First-principles data

1. NiCu [I41/amd], +0.75% biaxial strain in the (001) plane: PBE DOS at E_F 1.054 states/eV per atom, average v_F 1.934 10⁵ m/s, strain energy E_s 0.351 meV/atom